Formula	Symmetry	System	Method	Calculated largest spacing between adjacent energy levels near the Fermi level [eV]	Calculated ε(lowest unoccupied) − ε(highest occupied) [eV]	net spin magnetization integrated over the cell [μB]	Largest on-site spin moment [μB]
Mg3VO4	Pm-3m	neutral V-on-Mg antisite, 32-atom cell	HSE	2.614	2.614	3	2.613